DFT results

When WVN2 (space group P-6m2) is calculated with r²SCAN, the product of resistivity and electron mean free path, averaged over directions is 7.883 10⁻¹⁶ Ω m², the ρ_0λ within the basal plane is 8.346 10⁻¹⁶ Ω m², the bulk resistivity × MFP, c direction is 7.097 10⁻¹⁶ Ω m², the Hill-averaged Poisson ratio is 0.234, the isotropic aggregate V_P is 7.701 km s⁻¹ and the polycrystalline transverse sound velocity is 4.541 km s⁻¹.
When PtCuAl (space group P3m1) is calculated with r²SCAN, the product of resistivity and electron mean free path, averaged over directions is 8.296 10⁻¹⁶ Ω m², the ρ_0λ within the basal plane is 8.534 10⁻¹⁶ Ω m², the bulk resistivity × MFP, c direction is 7.857 10⁻¹⁶ Ω m², the Hill-averaged Poisson ratio is 0.345, the isotropic aggregate V_P is 4.641 km s⁻¹ and the polycrystalline transverse sound velocity is 2.256 km s⁻¹.
When Al₂RhIr (space group P3m1) is calculated with r²SCAN, the product of resistivity and electron mean free path, averaged over directions is 8.104 10⁻¹⁶ Ω m², the ρ_0λ within the basal plane is 6.086 10⁻¹⁶ Ω m², the bulk resistivity × MFP, c direction is 24.06 10⁻¹⁶ Ω m², the Hill-averaged Poisson ratio is 0.324, the isotropic aggregate V_P is 5.184 km s⁻¹ and the polycrystalline transverse sound velocity is 2.643 km s⁻¹.
We ran GGA-PBEsol on MoHfN₂ (space group P6̄m2) and found that its product of resistivity and electron mean free path, averaged over directions is 9.157 10⁻¹⁶ Ω m², its ρ_0λ within the basal plane is 8.377 10⁻¹⁶ Ω m², its bulk resistivity × MFP, c direction is 11.25 10⁻¹⁶ Ω m², its Hill-averaged Poisson ratio is 0.313, its isotropic aggregate V_P is 6.419 km s⁻¹ and its polycrystalline transverse sound velocity is 3.351 km s⁻¹.
We ran GGA-PBEsol on AgLiGe (space group P6₃/mmc) and found that its product of resistivity and electron mean free path, averaged over directions is 11.51 10⁻¹⁶ Ω m², its ρ_0λ within the basal plane is 13.40 10⁻¹⁶ Ω m², its bulk resistivity × MFP, c direction is 8.965 10⁻¹⁶ Ω m², its Hill-averaged Poisson ratio is 0.357, its isotropic aggregate V_P is 3.921 km s⁻¹ and its polycrystalline transverse sound velocity is 1.850 km s⁻¹.
When WHfC (space group P3m1) is calculated with GGA-PBEsol, the product of resistivity and electron mean free path, averaged over directions is 49.99 10⁻¹⁶ Ω m², the ρ_0λ within the basal plane is 52.70 10⁻¹⁶ Ω m², the bulk resistivity × MFP, c direction is 45.32 10⁻¹⁶ Ω m², the Hill-averaged Poisson ratio is 0.300, the isotropic aggregate V_P is 5.164 km s⁻¹ and the polycrystalline transverse sound velocity is 2.761 km s⁻¹.
We ran GGA-PBEsol on Mo₂Nb (space group I4/mmm) and found that its product of resistivity and electron mean free path, averaged over directions is 7.986 10⁻¹⁶ Ω m², its ρ_0λ within the basal plane is 7.604 10⁻¹⁶ Ω m², its bulk resistivity × MFP, c direction is 8.880 10⁻¹⁶ Ω m², its Hill-averaged Poisson ratio is 0.315, its isotropic aggregate V_P is 6.266 km s⁻¹ and its polycrystalline transverse sound velocity is 3.257 km s⁻¹.
We ran GGA-PBEsol on NbTaN (space group P3m1) and found that its product of resistivity and electron mean free path, averaged over directions is 10.27 10⁻¹⁶ Ω m², its ρ_0λ within the basal plane is 10.68 10⁻¹⁶ Ω m², its bulk resistivity × MFP, c direction is 9.531 10⁻¹⁶ Ω m², its Hill-averaged Poisson ratio is 0.290, its isotropic aggregate V_P is 6.099 km s⁻¹ and its polycrystalline transverse sound velocity is 3.314 km s⁻¹.
When Ga₂AgTi (space group I4̄m2) is calculated with r²SCAN, the product of resistivity and electron mean free path, averaged over directions is 10.20 10⁻¹⁶ Ω m², the ρ_0λ within the basal plane is 12.34 10⁻¹⁶ Ω m², the bulk resistivity × MFP, c direction is 7.575 10⁻¹⁶ Ω m², the Hill-averaged Poisson ratio is 0.321, the isotropic aggregate V_P is 4.737 km s⁻¹ and the polycrystalline transverse sound velocity is 2.431 km s⁻¹.
We ran GGA-PBEsol on TaWC (space group R3m) and found that its product of resistivity and electron mean free path, averaged over directions is 9.241 10⁻¹⁶ Ω m², its ρ_0λ within the basal plane is 9.157 10⁻¹⁶ Ω m², its bulk resistivity × MFP, c direction is 9.413 10⁻¹⁶ Ω m², its Hill-averaged Poisson ratio is 0.350, its isotropic aggregate V_P is 5.123 km s⁻¹ and its polycrystalline transverse sound velocity is 2.459 km s⁻¹.
We ran GGA-PBEsol on VTaN₂ (space group P6̄m2) and found that its product of resistivity and electron mean free path, averaged over directions is 19.15 10⁻¹⁶ Ω m², its ρ_0λ within the basal plane is 21.62 10⁻¹⁶ Ω m², its bulk resistivity × MFP, c direction is 15.59 10⁻¹⁶ Ω m², its Hill-averaged Poisson ratio is 0.249, its isotropic aggregate V_P is 7.410 km s⁻¹ and its polycrystalline transverse sound velocity is 4.283 km s⁻¹.
We ran GGA-PBEsol on RuZrN (space group P4/nmm) and found that its product of resistivity and electron mean free path, averaged over directions is 9.887 10⁻¹⁶ Ω m², its ρ_0λ within the basal plane is 7.280 10⁻¹⁶ Ω m² and its bulk resistivity × MFP, c direction is 34.81 10⁻¹⁶ Ω m².